Computed values

DFT-r2SCAN predicts that the (100) facet of orthorhombic tungsten diphosphide (4.7 Å film) (remark: doubtful) has a density of states within about 0.2 eV of the Fermi level of 0.578 states/eV per atom. r2SCAN+SOC gives the (110) facet of Pd2Sc3Zn (P4/mmm, no. 123) (4.7 Å film) (remark: doubtful) a density of states within about 0.2 eV of the Fermi level of 0.812 states/eV per atom. DFT-r2SCAN predicts that CaLa2Mg5 (I4/mmm, no. 139) has a density of states within about 0.2 eV of the Fermi level of 0.744 states/eV per atom. HSE03 predicts that Cu2SmSn2 (P4/nmm, no. 129) has a density of states within about 0.2 eV of the Fermi level of 0.514 states/eV per atom, a spin polarisation near the Fermi level of 18.23 % and a largest spin moment on one atom of 5.848 μB. DFT-HSE06 gives the (001) facet of Co2Mo (Cmcm, no. 63) (4.1 Å film) a density of states within about 0.2 eV of the Fermi level of 0.514 states/eV per atom, a spin polarisation near the Fermi level of -10.01 % and a largest spin moment on one atom of 2.007 μB. DFT-HSE06 gives the (100) facet of Co2PtW (I-4m2, no. 119) (9.1 Å film) a density of states within about 0.2 eV of the Fermi level of 0.345 states/eV per atom, a spin polarisation near the Fermi level of 19.06 % and a largest spin moment on one atom of 2.140 μB. DFT-r2SCAN predicts that the (100) facet of HfMoO4 (Cmmm, no. 65) (13.4 Å film) has a density of states within about 0.2 eV of the Fermi level of 0.297 states/eV per atom, a spin polarisation near the Fermi level of 100 % and a largest spin moment on one atom of 1.346 μB. optPBE-vdW predicts that CuGa2Sc (Cmcm, no. 63) has a density of states within about 0.2 eV of the Fermi level of 0.438 states/eV per atom. DFT-r2SCAN predicts that the (001) facet of Ag4Cu5 (P-1, no. 2) (17.5 Å film) has a density of states within about 0.2 eV of the Fermi level of 0.289 states/eV per atom. DFT-HSE06 gives CoIr2 (I4/mmm, no. 139) a density of states within about 0.2 eV of the Fermi level of 0.554 states/eV per atom, a spin polarisation near the Fermi level of 9.69 % and a largest spin moment on one atom of 2.220 μB. DFT-r2SCAN predicts that the (111) facet of In3Sn (Pm-3m, no. 221) (13.6 Å film) (remark: doubtful) has a density of states within about 0.2 eV of the Fermi level of 0.536 states/eV per atom. DFT-HSE06 predicts that a (110) thin film of AuInMg (about 9 Å thick) has a density of states within about 0.2 eV of the Fermi level of 0.324 states/eV per atom.